{"compound": "clean GaN(10-10) slab", "system": "C atom (in CH3; bonded to 3 H, and to Ga of the surface) of reacted Pt(MeCp)Me3 (split into C8H13Pt (on Ga and N) and CH3 (on Ga)), coverage 1.01 per nm²", "method": "r2SCAN ΔSCF on r2SCAN+rVV10 geometries", "remark": "its lab check passed, but had no case like this; other products may be lower", "binding energy Eb of the carbon 1s level with respect to the vacuum level of the surface without adsorbates (calibrated to one measured line) [eV]": 288.46}
{"compound": "4H-SiC (P63mc) doped with magnesium to 1.3×10²¹ cm⁻³ (2.78% of the silicon sites)", "system": "periodic array of neutral dopants, site beside 4 C (quasi-cubic), at the undoped r2SCAN lattice, site symmetry 3m, no spin-orbit coupling", "method": "TASK on r2SCAN geometries", "remark": "not checked against measurements; another form is close in energy, and other methods may prefer it", "doping-induced conduction band edge shift (aligned at the host cores) [eV]": 0.067, "spectral weight retained by the conduction band edge [%]": 98, "Mg-projected weight of the conduction-band edge [%]": 0.5, "conduction band edge spin splitting (minority minus majority) [eV]": 0.006}
{"compound": "h-boron nitride", "space_group": "P6_3/mmc", "system": "B(N)–Al(B) complex, at the measured lattice, charge 0", "method": "r²SCAN", "remark": "such values missed their lab check, which had only other elements", "defect-induced change in the 1s binding energy of one boron atom 3.7 Å from the center of the defect (initial-state model, relative to the perfect crystal) [eV]": 0.84}
{"compound": "amorphous In-Ga oxide (In:Ga = 1:2)", "system": "O atom (neighbours Ga at 1.88 Å (which has 5 O), Ga at 2.02 Å (6 O), In at 2.17 Å (6 O), In at 2.33 Å (6 O); 2.68 Å from the defect) at an O vacancy (charge +2; the missing O was bonded to 1 In and 2 Ga; nearest metals Ga at 2.1 Å, In at 2.1 Å, Ga at 2.2 Å, Ga at 2.6 Å and Ga at 3.4 Å)", "method": "r2SCAN with a full core hole", "remark": "such values missed their lab check; a learned potential made the glass; includes a lasting rearrangement of the glass", "defect-induced shift of the same atom's O K-edge onset [eV]": 0.03, "ΔE_centroid (O K-edge XAS, relative to the same atom without the defect) [eV]": -0.35}
{"compound": "aqueous cleavage of the Si-Si bond of SiF3-SiH2CH3 (a cluster model of carbon-doped silicon) by F⁻", "system": "3 further explicit waters, etchant at 1 mol/L, associative path", "method": "ωB97M-V/SMD//B3LYP-D4", "remark": "this method missed its lab check", "ΔG(INT1, adduct) at 25 °C relative to separated reactants [kJ mol⁻¹]": -17.1, "free energy of the second transition state (formation of the Si–O bond) relative to the isolated reactants at 25 °C [kJ mol⁻¹]": 5.8, "ΔG(separated reactants → adduct Int2) at 25 °C [kJ mol⁻¹]": 2.9, "Gibbs energy of the third transition state relative to the separated reactants (Si-Si breaks and H transfer, 25 °C) [kJ/mol]": 82.7, "G(product complex) − G(separated reactants) at 25 °C [kJ mol⁻¹]": -135.4}
{"compound": "an O vacancy with added N near the interface of amorphous HfO2 on amorphous In2O3", "system": "6.5 Å into the amorphous In2O3 from interface 1", "method": "HISS", "remark": "one site in one model; a lower structure may be missing; the defect moves or rebonds away from this site; includes a wider rearrangement of the stack; an unsure charge correction; its depth differs with its charge; not checked against measurements", "binding energy of N relative to a free N atom (positive if bound), Fermi level at the VBM of amorphous In2O3 [eV]": 13.72, "N binding energy with EF at midgap of a-In2O3 (free-atom reference, positive = bound) [eV]": 9.27, "energy released on binding a free N atom, with the Fermi level at the conduction-band minimum of amorphous In2O3 [eV]": 4.83}
{"compound": "formation of SiHI2* and H* from SiH2I2* on the Co/Si-terminated CoSi(100) slab with CH2CHCH2 preadsorbed at a surface density of 3.4 nm⁻²", "system": "1.17 nm² cell", "method": "harmonic transition-state theory on optB88-vdW//rev-vdW-DF2", "remark": "the same calculation in rev-vdW-DF2 missed its lab check on clean surfaces' barriers; the layer rearranges into a higher form than its reference, and a lower one may exist; it may split as it lands", "log10(k1/s⁻¹), forward step, T = 200 °C": 13.0, "log10(k1/s⁻¹), forward step, T = 300 °C": 13.1, "log10(k1/s⁻¹), forward step, T = 400 °C": 13.1}
{"compound": "α-cristobalite SiO2(101) surface with 4.9 single silanol groups per nm²", "system": "Cl atom (bonded to Sn; accepting an H bond from O; one of 2 alike) of intact adsorbed SnCl2, coverage 0.61 per nm²", "method": "r2SCAN ΔSCF on r2SCAN+rVV10 geometries", "remark": "not checked against measurements", "ΔBE(Cl 2p3/2) vs. Cl bonded to Sn in SnCl2(g) [eV]": -0.78, "initial-state contribution to the Cl 2p3/2 core-level shift relative to Cl bonded to Sn in gas-phase SnCl2 [eV]": -0.12, "final-state component ΔE_final of the Cl 2p3/2 shift from Cl bonded to Sn in SnCl2 gas [eV]": -0.66}
{"compound": "hexagonal La2O3", "space_group": "P-3m1", "system": "Y on La's site next to interstitial H, charge +1, atom: Y with 6 O at 2.17 to 2.55 Å and 1 H at 2.42 Å, part of the defect", "method": "r²SCAN", "ground-state Bader charge of Y [e]": 2.17}
{"compound": "alpha-quartz germanium dioxide", "space_group": "P3_121", "system": "Va(O)–Hf(Ge) complex, charge +1, spin 1/2, about C1 symmetry, nucleus: Ge with 4 O at 1.73 to 1.75 Å, 3.19 Å from the atom with the most spin", "method": "DD-PBE0 on HSE06 geometries", "remark": "this charge is never the stable one", "⁷³Ge quadrupolar coupling constant [MHz]": 9.81, "∫(ρ↑ − ρ↓) dV over the atom's Voronoi cell [electrons]": 0.012}
{"compound": "V_O+F near the interface of the Al-doped HfO2/SiO2 stack on Si(001)", "system": "0.5 Å into the amorphous SiO2 from interface 2, the first interface of SiO2 with HfO2", "method": "HSE", "remark": "one site in one model; the passivant doesn't stay bonded at the defect; not checked against measurements", "EB for F relative to F_i 1.5 Å into a-SiO2 (EF at Si midgap, EB > 0 bound) [eV]": 1.06, "EB for F relative to F_i 1.5 Å into a-SiO2 (EF at Si CBM, EB > 0 bound) [eV]": 1.06}
{"compound": "product complex of the gas-phase reaction Zr(N(CH3)2)4 + C6H5OH → Zr(OC6H5)(N(CH3)2)3 + HN(CH3)2", "system": "singlet; second reactant: a molecular model of a phenolic hydroxyl; surface modeled: an oxidised carbon mask, or a resist", "method": "ωB97X-D3(BJ)", "S_rel (298 K, 1 bar, separated reactants as zero) [J/(mol K)]": -195.0, "Hirshfeld fragment charge (first reactant) [e]": 0.19}